DFT results

AgInAsCl (space group I212121) (-2% biaxial strain in the (001) plane) was studied in GGA-PBE, where its energy difference ΔE with respect to the unstrained lattice equals 3.171 meV atom⁻¹ and its mean in-plane normal stress in the tension-positive convention equals -0.773 GPa.
Ga3AlAs4 (space group Cm) (+3% uniaxial strain along [001]) was studied in PET-OMat-S (machine-learned potential), where its energy difference ΔE with respect to the unstrained lattice equals 5.879 meV atom⁻¹ and its σ_uniaxial (tensile > 0) equals 2.654 GPa.
Y2Sc4AlN7 (space group Imm2) (+2% uniaxial strain along [100]) was studied in PET-OMAD-S (machine-learned potential), where its energy difference ΔE with respect to the unstrained lattice equals 5.004 meV atom⁻¹ and its σ_uniaxial (tensile > 0) equals 6.733 GPa.
Sn2SeTe (space group R-3m) (+4.5% uniaxial strain along [1-100]) was studied in DFT-LDA, where its energy difference ΔE with respect to the unstrained lattice equals 10.79 meV atom⁻¹ and its σ_uniaxial (tensile > 0) equals 2.692 GPa.